Calculated properties

Q: What does HSE06 on r2SCAN geometries give for an In atom (bonded to 6 O; 2.97 Å from the defect) at interstitial H (charge -1; as a hydroxyl; nearest metals Zn at 2.5 Å, Ga at 2.6 Å, Ga at 2.6 Å, Zn at 2.7 Å and In at 3.0 Å) in glassy InGaZnO₄ (remark: such values missed their lab check, which had only other elements; a learned potential made the glass; it may ionize in a larger cell; metals trap two of the electrons, and in HSE06 such forms are almost never as stable as charge +1; includes a lasting rearrangement of the glass)?
A: The C_Q(¹¹⁵In) is 196 MHz.